1. Na$_3$MgHP$_2$O$_8$ [P$\bar{1}$]: DFT-r2SCAN electrons per atom (filled shells, H 1s) 0.4, band centre from the valence band top (filled shells, H 1s) -7.52 eV, electrons per atom (filled shells, P 3p) 1.1, band centre from the valence band top (filled shells, P 3p) -4.77 eV, electrons per atom (filled shells, O 2p) 5.1, band centre from the valence band top (filled shells, O 2p) -2.53 eV
2. Ba$_2$Pd$_6$InP [R$\bar{3}$m]: DFT-r2SCAN electrons per atom (filled shells, Ba 5p) 6.0, band centre from the Fermi level (filled shells, Ba 5p) -13.55 eV, electrons per atom (filled shells, Pd 4d) 9.4, band centre from the Fermi level (filled shells, Pd 4d) -2.56 eV, electrons per atom (filled shells, In 5s) 1.3, band centre from the Fermi level (filled shells, In 5s) -6.02 eV
3. CaPt$_3$Ge$_2$ [P6/mmm]: DFT-r2SCAN electrons per atom (filled shells, Pt 5d) 9.0, band centre from the Fermi level (filled shells, Pt 5d) -4.03 eV, electrons per atom (filled shells, Ge 4s) 1.5, band centre from the Fermi level (filled shells, Ge 4s) -9.85 eV, electrons per atom (filled shells, Ge 4p) 3.0, band centre from the Fermi level (filled shells, Ge 4p) -4.71 eV
4. Tl$_4$GeSiSe$_6$ [P1]: r2SCAN+rVV10 electrons per atom (filled shells, Tl 6s) 1.9, band centre from the valence band top (filled shells, Tl 6s) -4.43 eV, electrons per atom (filled shells, Tl 6p) 1.0, electrons per atom (filled shells, Ge 4s) 1.3, band centre from the valence band top (filled shells, Ge 4s) -9.58 eV, electrons per atom (filled shells, Ge 4p) 2.3
5. Pt3TeO8 [P63mc]: DFT-r2SCAN electrons per atom (filled shells, Pt 5d) 7.6, band centre from the valence band top (filled shells, Pt 5d) -4.84 eV, electrons per atom (filled shells, Te 5s) 1.6, band centre from the valence band top (filled shells, Te 5s) -10.08 eV, electrons per atom (filled shells, Te 5p) 1.8, band centre from the valence band top (filled shells, Te 5p) -6.45 eV
6. C$_3$H$_6$ClN$_3$ [P2$_1$/c]: r2SCAN+rVV10 electrons per atom (filled shells, Cl 3p) 5.7, band centre from the valence band top (filled shells, Cl 3p) -0.50 eV
7. Hf$_6$ZrAl [Amm2]: DFT-r2SCAN electrons per atom (filled shells, Hf 5d) 3.0, band centre from the Fermi level (filled shells, Hf 5d) -1.56 eV, electrons per atom (filled shells, Zr 4d) 3.2, band centre from the Fermi level (filled shells, Zr 4d) -1.51 eV, electrons per atom (filled shells, Al 3p) 2.5, band centre from the Fermi level (filled shells, Al 3p) -2.38 eV
8. NaBiWTeO$_8$ [I$\bar{4}$]: DFT-r2SCAN electrons per atom (filled shells, Bi 6s) 1.8, band centre from the valence band top (filled shells, Bi 6s) -7.53 eV, electrons per atom (filled shells, Bi 6p) 1.1, band centre from the valence band top (filled shells, Bi 6p) -3.93 eV, electrons per atom (filled shells, W 5d) 3.1, band centre from the valence band top (filled shells, W 5d) -3.73 eV
9. SrTiSi$_2$O$_7$ [Cmcm]: DFT-r2SCAN electrons per atom (filled shells, Ti 3d) 2.0, band centre from the valence band top (filled shells, Ti 3d) -2.22 eV, electrons per atom (filled shells, Si 3p) 0.9, band centre from the valence band top (filled shells, Si 3p) -4.60 eV, electrons per atom (filled shells, O 2p) 5.1, band centre from the valence band top (filled shells, O 2p) -2.43 eV
10. Nb$_2$VRu$_5$B$_2$ [P4/mbm]: DFT-r2SCAN electrons per atom (filled shells, Nb 4d) 4.0, band centre from the Fermi level (filled shells, Nb 4d) -3.06 eV, electrons per atom (filled shells, V 3d) 3.7, band centre from the Fermi level (filled shells, V 3d) -2.89 eV, electrons per atom (filled shells, Ru 4d) 7.2, band centre from the Fermi level (filled shells, Ru 4d) -3.39 eV
11. Ca$_2$CoZrO$_6$ [P2$_1$/c]: r2SCAN+U electrons per atom (filled shells, Co 3d) 6.9, band centre from the valence band top (filled shells, Co 3d) -3.48 eV, electrons per atom (filled shells, Zr 4d) 1.9, band centre from the valence band top (filled shells, Zr 4d) -3.01 eV, electrons per atom (filled shells, O 2p) 5.1, band centre from the valence band top (filled shells, O 2p) -2.02 eV
12. MgNbFeIr [F$\bar{4}$3m]: DFT-r2SCAN electrons per atom (filled shells, Nb 4d) 4.5, band centre from the Fermi level (filled shells, Nb 4d) -2.80 eV, electrons per atom (filled shells, Fe 3d) 6.8, band centre from the Fermi level (filled shells, Fe 3d) -2.21 eV, electrons per atom (filled shells, Ir 5d) 8.1, band centre from the Fermi level (filled shells, Ir 5d) -3.34 eV
13. Pd$_7$BiP$_2$ [I4/mmm]: DFT-r2SCAN electrons per atom (filled shells, P 3p) 3.5, band centre from the Fermi level (filled shells, P 3p) -5.45 eV
14. Ca2Mg(CO3)3 [P31c]: DFT-r2SCAN electrons per atom (filled shells, C 2p) 1.4, band centre from the valence band top (filled shells, C 2p) -5.98 eV, electrons per atom (filled shells, O 2p) 4.9, band centre from the valence band top (filled shells, O 2p) -3.11 eV
15. Cu$_2$Mn$_3$Cr(PO$_4$)$_6$ [P1]: r2SCAN+U electrons per atom (filled shells, Cu 3d) 9.1, band centre from the valence band top (filled shells, Cu 3d) -4.42 eV, electrons per atom (filled shells, Mn 3d) 4.8, band centre from the valence band top (filled shells, Mn 3d) -4.72 eV, electrons per atom (filled shells, Cr 3d) 4.0, band centre from the valence band top (filled shells, Cr 3d) -2.39 eV
16. copper diphosphide (CuP$_2$) [Pna2$_1$]: DFT-r2SCAN electrons per atom (filled shells, Cu 3d) 9.6, band centre from the Fermi level (filled shells, Cu 3d) -3.32 eV, electrons per atom (filled shells, P 3p) 3.6, band centre from the Fermi level (filled shells, P 3p) -4.20 eV
17. ammonium beryllium phosphate (NH$_4$BePO$_4$) [Pna2$_1$]: DFT-r2SCAN electrons per atom (filled shells, N 2p) 4.2, band centre from the valence band top (filled shells, N 2p) -7.10 eV, electrons per atom (filled shells, H 1s) 0.5, band centre from the valence band top (filled shells, H 1s) -7.19 eV, electrons per atom (filled shells, P 3p) 1.1, band centre from the valence band top (filled shells, P 3p) -5.15 eV
18. CaFe$_4$(PO$_4$)$_4$ [P$\bar{1}$]: r2SCAN+U electrons per atom (filled shells, Fe 3d) 5.9, band centre from the valence band top (filled shells, Fe 3d) -5.15 eV, electrons per atom (filled shells, P 3p) 1.0, band centre from the valence band top (filled shells, P 3p) -6.70 eV, electrons per atom (filled shells, O 2p) 5.1, band centre from the valence band top (filled shells, O 2p) -4.49 eV
19. La$_2$RuRh$_4$B$_4$ [Fmmm]: DFT-r2SCAN electrons per atom (filled shells, La 5d) 2.0, band centre from the Fermi level (filled shells, La 5d) -3.04 eV, electrons per atom (filled shells, La 4f) 0.2, band centre from the Fermi level (filled shells, La 4f) -2.19 eV, electrons per atom (filled shells, Ru 4d) 7.2, band centre from the Fermi level (filled shells, Ru 4d) -2.61 eV
20. WIrB$_4$ [P$\bar{6}$m2]: DFT-r2SCAN electrons per atom (filled shells, W 5d) 4.9, band centre from the Fermi level (filled shells, W 5d) -3.41 eV, electrons per atom (filled shells, Ir 5d) 7.6, band centre from the Fermi level (filled shells, Ir 5d) -4.63 eV, electrons per atom (filled shells, B 2p) 2.5, band centre from the Fermi level (filled shells, B 2p) -5.29 eV
21. C$_{10}$H$_8$N$_4$ [P$\bar{1}$]: r2SCAN+rVV10 electrons per atom (filled shells, C 2p) 2.7, band centre from the valence band top (filled shells, C 2p) -4.71 eV, electrons per atom (filled shells, H 1s) 0.7, band centre from the valence band top (filled shells, H 1s) -5.62 eV, electrons per atom (filled shells, N 2p) 3.4, band centre from the valence band top (filled shells, N 2p) -3.64 eV
22. In$_3$(PO$_4$)$_2$ [I$\bar{4}$3d]: DFT-r2SCAN electrons per atom (filled shells, O 2p) 5.0, band centre from the valence band top (filled shells, O 2p) -3.47 eV
23. Sc$_2$Zn$_2$Ga [Cmmm]: DFT-r2SCAN electrons per atom (filled shells, Sc 3d) 2.1, band centre from the Fermi level (filled shells, Sc 3d) -1.65 eV, electrons per atom (filled shells, Zn 3d) 9.9, band centre from the Fermi level (filled shells, Zn 3d) -7.46 eV, electrons per atom (filled shells, Ga 4s) 1.3, band centre from the Fermi level (filled shells, Ga 4s) -6.47 eV
24. RbCO$_3$ [C2/c]: DFT-r2SCAN electrons per atom (filled shells, Rb 4p) 6.0, band centre from the valence band top (filled shells, Rb 4p) -8.33 eV, electrons per atom (filled shells, C 2p) 1.4, band centre from the valence band top (filled shells, C 2p) -5.32 eV, electrons per atom (filled shells, O 2p) 4.6, band centre from the valence band top (filled shells, O 2p) -2.76 eV